gaseous (SiMe2OMe)2O (name: 1,3-dimethoxytetramethyldisiloxane) was studied in binary-encounter-Bethe (BEB) theory on Hartree-Fock orbitals with an ωB97M-V threshold, where its peak total electron-impact ionization cross section equals 26.1 Å².
Within HSE, a Cr substitutional on Zr in triclinic ordered Hf0.5Zr0.5O2 (P-1, #2) (ordered alloy) (remark: less sure for a partly filled d or f shell; the host's gap may be too narrow; this method missed its lab check) is found to have a transition level above valence band (+2/+1) of 0.34 eV, a transition level below conduction band (+2/+1) of 5.11 eV, a transition level above valence band (+1/0) of 0.81 eV, a transition level below conduction band (+1/0) of 4.64 eV, a transition level above valence band (0/-1) of 1.50 eV and a transition level below conduction band (0/-1) of 3.94 eV.
Within PBEsol on r2SCAN geometries, glide by [001] on the (010) slip plane of orthorhombic iridium monosilicide (Pnma, #62) (slip between adjacent atomic layers 1.63 Å apart, cell setting with b < a < c) (remark: not checked against measurements) is found to have a unstable stacking fault energy (relaxed only along the normal) of 1667 mJ/m².
Within optB88-vdW//r2SCAN+rVV10, the reaction [C2H3O2]* + MoO2Cl2 → Cl* + [C2H3O2]MoO2Cl* at a full inhibitor layer of acetic acid (bound by AcOH + OH* → C2H3O2* + H2O; 4.5 per nm²), less one molecule per cell, on hydroxylated m-ZrO2(-111) with 4.5 × 10¹⁴ bridging OH/cm² (1.33 nm² surface unit cell) (remark: not checked against measurements; from a constrained structure, not a true saddle; the constraint may raise the top) is found to have a transition-state energy (relative to the separated reactants) of -0.25 eV and an activation barrier (from the adsorbed state) of 1.66 eV.
An O atom (bonded to 1 In and 3 Zn; 2.77 Å from the defect) at an O vacancy (charge +2; the missing O was bonded to 2 In, 1 Ga and 1 Zn; nearest metals Ga at 2.0 Å, In at 2.1 Å, In at 2.5 Å, Zn at 2.6 Å and Zn at 3.2 Å) in amorphous In-Ga-Zn oxide (In:Ga:Zn = 4:2:3) was studied in r²SCAN (remark: not checked against measurements; a learned potential made the glass; without the cell's charged background, about 0.2 eV higher per unit of positive charge; with the core hole its sign may differ), where its initial-state O 1s binding-energy shift (relative to its element's mean in the defect-free film) equals 0.59 eV and its initial-state O 1s binding-energy shift (relative to the same atom without the defect) equals 0.43 eV.
(Al, V)-codoped t-ZrO2 (P42/nmc) with dopants on 9.38% and 9.38% of cation sites, respectively (zero external stress, random alloy modelled by one Zr26Al3V3O64 SQS) was studied in r2SCAN+rVV10 (remark: this method missed its lab check; the tetragonal cell is distorted, and is tetragonal only on average; the cell is held, and may deform if free; linear only in small fields), where its mean static permittivity (at fixed strain) equals 37.7, its lowest principal static permittivity (at fixed strain) equals 19.5, its middle principal static permittivity (at fixed strain) equals 41.1 and its highest principal static permittivity (at fixed strain) equals 52.4.
interstitial H near the interface of monoclinic ZrO2(001) on amorphous SiO2 (6.3 Å into the amorphous SiO2 from interface 1, bonded to 1 O at charge +1, bonded to 1 Si at charge -1, Fermi level at the VBM of monoclinic ZrO2, against H2 molecules) was studied in HSE (remark: one site in one model; its depth differs with its charge; not checked against measurements), where its formation energy (charge -1) equals 5.64 eV.
Within r²SCAN, symmetric [1-210] tilt GB on the (20-21) plane in hcp Os is found to have a radius of the largest interstitial hole, to the nearest nucleus of 2.06 Å.
the aqueous cleavage of the Ge-O bond of Ge(OH)2F-OSiH3 (a cluster model of SiGe's oxide) by HF with H3O⁺ (3 further explicit waters, etchant at 1 mol/L, its parts already together, associative path) was studied in LC-ωPBE-D3(BJ)/SMD//B3LYP-D4 (remark: this method missed its lab check), where its Gibbs energy barrier at 25 °C (largest rise from the reactants or any minimum reached first) equals 43.0 kJ/mol and its log10 of the Eyring rate per bond in s⁻¹ (25 °C, 1 mol/L of preassociated etchant) equals 5.3.
The inversion domain boundary of the type IDB* on (10-10) in InAs (P63mc) (repeated every 30 Å) was studied in HSE06 on r2SCAN geometries (remark: not checked against measurements), where its calculated band gap without the fault equals 0.387 eV.
Within optB88-vdW//rev-vdW-DF2, the elementary step CH3CH2CH2CH3* + * → CH3CH2CH2CH2* + H* on Ir(211) (remark: the same calculation in rev-vdW-DF2 missed its lab check) is found to have an activation barrier from the adsorbed reactant of 0.42 eV and an energy of the transition state relative to the gas-phase reactant of -0.34 eV.
gaseous MoF5 in the saturated vapor over solid Mo4F20 (C2/m molecular crystal with 1 formula unit in the primitive unit cell) was studied in r2SCAN-D4//rev-vdW-DF2 (remark: the same calculation in rev-vdW-DF2 missed its lab check on differences between like compounds; melting and decomposition are ignored; the crystal's vibrations may need more k-points; a very soft mode may overstate the entropy and pressure), where its mole fraction (at the temperature where the vapor pressure is 1 Torr) equals 1.1e-05.
the gas-phase dissociation SiEt(OMe)3 → Si(OMe)3 + C2H5 was studied in r2SCAN-D4//ωB97X-D3(BJ) (remark: not checked against measurements), where its bond dissociation energy at 0 K equals 3.58 eV.
Within DD-RSH-CAM, a Ca substitutional on Ti in anatase titania is found to have an emission width at 300 K (electron capture at charge -1) of 0.82 eV.
the gas-phase dissociative electron attachment e⁻ + GeH2(CF3) → GeH(CF3)⁻ + H was studied in B2GP-PLYP-D3(BJ)//ωB97X-D3(BJ) (remark: not checked against measurements), where its thermochemical threshold energy at 0 K equals 0.57 eV.
The reaction SiH3(NiPr2) → SiH3* + NiPr2* (SiH3(NiPr2) = (diisopropylamino)silane) at a full inhibitor layer of butanethiol (bound by BuSH → C4H9* + S* + ½ H2; 2.7 per nm²) on clean tungsten (110) surface (1.48 nm² surface unit cell) was studied in r2SCAN+rVV10 (remark: not checked against measurements; the inhibitors move aside, over an unknown barrier), where its reaction energy (from the separated reactants to the adsorbed products) equals 0.30 eV.
Within r2SCAN with HSE06 band edges, a Ru substitutional on Ti in rhombohedral ordered PbZr0.5Ti0.5O3 (R3m, #160) (remark: less sure for a partly filled d or f shell; the host's gap is unsure) is found to have a transition level above valence band (+1/0) of 1.85 eV, a transition level below conduction band (+1/0) of 2.03 eV, a transition level above valence band (0/-1) of 2.28 eV, a transition level below conduction band (0/-1) of 1.60 eV, a transition level above valence band (-1/-2) of 2.76 eV and a transition level below conduction band (-1/-2) of 1.12 eV.
A full inhibitor layer of 1,3-diisopropylimidazol-2-ylidene (bound by IiPr → C9H15N2* + ½ H2) on bare Mo(110) (1.54 nm² cell, 2.0 molecules per nm²) was studied in r2SCAN+rVV10, where its mean length of the C-Mo bonds to the surface equals 2.40 Å, its mean length of the N-Mo bonds to the surface equals 2.11 Å, its mean Bader charge of a molecule's largest adsorbed fragment equals -1.79 e and its change in the cell's dipole moment from the uninhibited surface (positive if its positive end points outward) equals 1.76 e Å.
Within HSE, a F interstitial in aluminum arsenide (remark: a lower state may be missing; this method missed its lab check) is found to have a transition level above valence band (+1/-1) of 0.45 eV and a transition level below conduction band (+1/-1) of 1.64 eV.
Within HSE06 on r2SCAN geometries, an O atom (bonded to 3 In and 1 Zn; 3.75 Å from the defect) at interstitial H (charge +1; as a hydroxyl; nearest metals Zn at 2.2 Å, In at 2.5 Å, In at 2.5 Å, Zn at 2.7 Å and In at 2.8 Å) in amorphous In-Zn oxide (In:Zn = 5:1) (remark: such values missed their lab check; a learned potential made the glass) is found to have a quadrupole coupling C_Q of ¹⁷O of 1.84 MHz.
A pair made of an O interstitial and an O interstitial in 4H-silicon carbide (4H polytype, charge 0, Cs symmetry, local vibrational mode: the 2nd highest of 4) was studied in RPBE at r2SCAN's lattice, where its harmonic wavenumber equals 1062 cm-1.
Within r2SCAN-D4/SMD//B3LYP-D4 with 12 explicit outer waters, NO3⁻ binding to [Bi(H2O)8]³⁺ in water (giving [Bi(NO3)(H2O)7]²⁺ + H2O) (ligand, in any protonation state: nitrate) (remark: the same calculation in ωB97M-V/SMD missed its lab check; the method's mean absolute error on like measurements is 1.9 log units; a species often fell apart among outer waters) is found to have a log10 of the binding constant at 25 °C of 2.3.
A pair made of a Ge vacancy and a F interstitial in zinc-blende Si0.5Ge0.5 (F-43m, #216) (an ordered alloy, charge -1, spin 1, about Cs symmetry, nucleus: Si with 4 Ge at 2.40 to 2.42 Å, 2.42 Å from the atom with the most spin, mean of 2 alike, the higher in isotropic coupling's size of 2 such) was studied in r2SCAN on HSE06 geometries, where its net spin on the atom (in its Voronoi cell) equals 0.053 electrons.
Within optB88-vdW//rev-vdW-DF2, Ni(C2H4)Cl on Al/Ni-terminated NiAl(110) (remark: the same calculation in rev-vdW-DF2 missed its lab check) is found to have a formation energy (against Ni(s), CH4(g), HCl(g) and H2(g)) of 0.54 eV.
Within r²SCAN, an In atom (bonded to 6 O; to 5 O without the defect; 2.94 Å from the defect) at an O vacancy holding one H (charge +1; as H on metal; the missing O was bonded to 3 In; nearest metals In at 2.1 Å, In at 2.3 Å, In at 2.6 Å, In at 2.9 Å and In at 3.3 Å) in non-crystalline In–Ga–Zn oxide with [In]:[Ga]:[Zn] = 5:1:6 (remark: not checked against measurements; a learned potential made the glass; without the cell's charged background, about 0.2 eV higher per unit of positive charge; with the core hole its sign may differ) is found to have an initial-state In 1s binding-energy shift (relative to its element's mean in the defect-free film) of 0.32 eV and an initial-state In 1s binding-energy shift (relative to the same atom without the defect) of 0.13 eV.
Within r2SCAN+rVV10//rev-vdW-DF2, a (10-12) slab of hexagonal vanadium disilicide (P6222, #180) (outer planes as cut: V/VSi/Si/Si2 at depths of 0.0/0.4/0.8/1.2 Å) (remark: not checked against measurements) is found to have a work function of 4.17 eV. In the lab, VSi2 (P6222) shows a work function of 3.2 eV (298 K).
The etch step (*O)3Si(OH) + HBr(g) → (*O)3SiBr + H2O(g) (HBr replacing OH) on amorphous SiO2 with an OH coverage of 4.1 nm⁻² (one Si at the site coordinated before the step to O at 1.59, 1.61, 1.64 and 1.65 Å, 1.45 nm² simulation cell) was studied in ωB97M-V//r2SCAN+rVV10 (remark: r2SCAN+rVV10 missed its lab check on barriers; a lower path may exist; one patch of a glass that a learned potential made; one site of one small amorphous model; the surface is metastable, as it has a lower form), where its activation barrier (from the adsorbed state) equals 1.24 eV, its transition-state energy (relative to the separated reactants) equals 0.89 eV, its reverse barrier (from the adsorbed products) equals 0.55 eV and its overall barrier (largest rise from any state to a later one, desorption included) equals 1.24 eV.
Vacancy-mediated migration of Na in cubic copper (Fm-3m, #225) (occupying the Cu lattice site, associated with a missing Cu atom) was studied in RPBE on r2SCAN geometries (remark: the same calculation in r2SCAN missed its lab check on differences between solutes), where its activation energy of diffusion with equilibrium vacancies equals 1.31 eV and its activation energy of diffusion at a fixed vacancy concentration equals 0.35 eV.
Within HSE06 on r2SCAN geometries, Mg-doped ZnO (P63mc, 6.25% of Zn sites substituted, 2.6×10²¹ cm⁻³) (periodic charge-neutral doping, pristine r2SCAN lattice constants, SOC not included) (remark: not checked against measurements) is found to have a number of free carriers per dopant in the host's bands of 0.00, a calculated band gap of the undoped host of 2.514 eV and a calculated gap between the doped cell's filled and empty bands (at the sampled k-points) of 2.645 eV.
COS on clean RuAl(110) (coverage 1.00 per nm², reacted: split into CO (on Ru) and S (on Al and Ru), 1 S-C bond opened) was studied in r2SCAN+rVV10 (remark: this method missed its lab check; other products may be lower), where its reactive adsorption energy from the gas (negative if exothermic) equals -4.28 eV.
Within scalar-relativistic Hartree-Fock, a free pair of neutral hydrogen and argon atoms (lowest state found, E(AB) − E(A) − E(B)) (remark: not checked against measurements) is found to have an interaction energy (0.6 Å apart) of 40.54 eV, an interaction energy (0.7 Å apart) of 24.21 eV, an interaction energy (0.8 Å apart) of 15.16 eV, an interaction energy (0.9 Å apart) of 10.15 eV, an interaction energy (1 Å apart) of 7.374 eV and an interaction energy (1.1 Å apart) of 5.689 eV.
the gas-phase dissociative electron attachment e⁻ + TaF3Cl → TaF2Cl + F⁻ was studied in ωB97M-V//ωB97X-D3(BJ) (remark: not checked against measurements), where its thermochemical threshold energy at 0 K equals 2.38 eV.